Computed values

| formula | system | theory | remark | r‡(Mo–N) for the reacting atoms [Å] | r‡(Mo–C) for the reacting atoms [Å] |
|---|---|---|---|---|---|
| amorphous Si3N4 with 4.3 NH2 and 4.3 NH per 100 Å² of surface | reaction Mo(CO)6 → Mo(CO)5* + CO at a full inhibitor layer of CF3COOH (bound by CF3COOH + NH2* → C2O2F3* + NH3; 3.4 per nm²), less one molecule per cell,, cell footprint 1.16 nm² | r²SCAN+rVV10 | one patch of a glass that a learned potential made; the slab has a lower form | 2.97 | 2.93 |